Within rev-vdW-DF2//r²SCAN+rVV10, the removal of one surface atom as GeCl2(g) on Ge(111) with a full top-site H termination (one H per top Ge atom) after adsorbing 2.4 HCl per nm² (1.25 nm² cell) (remark: not checked against measurements; a rebuilt layer, which a real surface needn't reach; an upper bound) is found to have a removal energy (at the easiest site found, with any ligands taken from the surface) of 2.39 eV.